Relaxed structures from a DFT study of a free-standing (111) film of 5 cation layers cut from polar orthorhombic (Pca21) Hf0.5Zr0.5O2; polar axis c, Hf and Zr in alternate planes, with 6 H2O taken up on each face per 45 Å² cell

They can include metastable forms, forms that only their symmetry keeps from distorting, and reference structures, such as a clean host or a free molecule. Many lattices were held, and may come from another functional. Learned potentials proposed many of the starting structures, and made any amorphous part.

A film (24 H, 10 Hf, 52 O and 10 Zr atoms), relaxed in r2SCAN+rVV10:
96
Lattice="7.1419 0 0 3.5415 6.3552 0 0 0 35" pbc="T T F"
H 9.626 6.225 6.999
H 1.421 0.221 7.605
O 6.686 0.084 7.717
O 2.293 0.309 8.034
H 2.277 1.228 8.35
H 3.211 5.586 8.275
H 6.074 1.353 8.825
H 4.148 3.854 9.035
H 6.366 5.068 9.148
H 2.289 3.39 9.302
O 3.435 4.465 9.26
O 5.531 1.916 9.418
H 5.926 2.833 9.44
H 7.859 3.24 9.385
O 1.55 2.715 9.455
H 1.303 0.079 9.669
H 8.56 5.867 9.654
O 6.522 4.339 9.768
O 1.007 0.191 10.586
O 8.691 5.844 10.606
O 3.651 2.626 11.131
Zr 3.491 4.786 11.446
Hf 5.255 1.424 11.696
Zr 1.843 1.806 11.666
O 6.931 2.562 11.696
Hf 7.118 4.643 11.806
O 3.402 0.309 12.293
O 8.98 3.866 12.345
O 5.162 4.546 12.463
O 6.477 0.056 12.724
O 4.729 2.06 13.584
O 1.587 1.541 13.653
O 7.194 4.609 13.962
Zr 3.475 0.503 14.499
Zr 5.348 3.732 14.593
O 3.355 4.512 14.587
Hf 7.137 0.281 14.719
Hf 8.8 3.422 14.694
O 6.95 2.304 15.277
O 5.387 5.828 15.302
O 5.189 0.111 15.418
O 2.926 2.101 15.738
O 8.241 4.074 16.537
O 5.129 3.531 16.625
O 7.208 0.247 16.909
Zr 7.023 2.491 17.449
O 3.367 0.16 17.534
Hf 5.207 5.415 17.642
Zr 8.912 5.734 17.568
Hf 3.574 2.296 17.724
O 3.348 4.31 18.247
O 5.411 1.46 18.275
O 1.602 2.118 18.378
O 6.481 4.102 18.695
O 4.629 6.073 19.496
O 8.701 5.542 19.607
O 3.633 2.263 19.881
Zr 1.779 1.389 20.499
O 6.919 2.154 20.491
Zr 3.434 4.507 20.455
Hf 5.225 1.068 20.628
Hf 7.125 4.276 20.663
O 6.873 6.306 21.126
O 8.95 3.452 21.215
O 5.167 4.1 21.359
O 10.015 6.109 21.721
O 4.585 1.711 22.467
O 1.599 1.187 22.551
O 7.233 4.334 22.847
Zr 3.386 0.112 23.261
Zr 5.332 3.408 23.509
O 3.256 4.136 23.493
Hf 8.71 3.019 23.602
Hf 10.641 6.312 23.712
O 6.832 1.998 23.971
O 5.337 5.486 24.06
O 8.64 6.161 24.422
O 2.842 1.648 24.71
H 8.519 5.345 25.012
H 3.569 2.147 25.165
O 4.914 3.142 25.549
O 8.265 3.841 25.46
H 7.342 3.752 25.735
H 4.434 3.887 25.938
O 3.649 6.092 25.914
H 2.701 0.665 26.22
H 4.537 6.175 26.359
H 6.58 0.245 26.463
H 5.322 1.945 26.655
O 2.509 0.211 27.063
H 8.394 2.923 27.206
O 5.596 1.23 27.286
H 4.775 0.801 27.567
H 2.091 0.938 27.587
H 7.347 2.111 28.001
O 8.287 2.347 27.982
